Simulation summary

formula  space group  system  theory  V/N [Å3/atom]
BaErB$_2$O$_6$  R$\bar{3}$, No. 148  -  SevenNet-0 (machine-learned potential)  14.6
Ca$_3$Cd$_2$Cu$_2$As$_4$  P$\bar{3}$m1, No. 164  -  DFT (r2SCAN)  21.7
Sn3S4Se2  C2/m  -3% uniaxial strain along [010]  HSE06+D3(BJ)  22.5
LaYV$_2$O$_8$  I$\bar{4}$, No. 82  -  PET-OMAD-S (machine-learned potential)  12.5
Li$_2$CdThTe$_4$  P2/m, No. 10  -  DFT (r2SCAN)  29.4
VPtS$_3$Se  P3m1, No. 156  -  r²SCAN+D3(BJ)  19.2
ordered Mg$_{0.5}$Zn$_{0.5}$Se  P$\bar{4}$m2, No. 115  4 + 4 superlattice  DFT (r2SCAN)  24.4
ordered HfTaSi$_{0.25}$Ge$_{0.75}$  Amm2, No. 38  -  HSE03  18.2
KInGe$_2$O$_6$  C2/c, No. 15  -  DFT-PBEsol  13.4
ordered ZnGe$_{0.5}$Si$_{0.5}$N$_2$  I$\bar{4}$, No. 82  -2% biaxial strain in the (001) plane  DFT-PBEsol  10.5
CaSnSeO$_6$  P312, No. 149  -  DFT-PBEsol  12.6
ordered Sc$_{0.5}$Al$_{0.5}$N  I4$_1$/amd, No. 141  -  DFT-PBEsol  9.9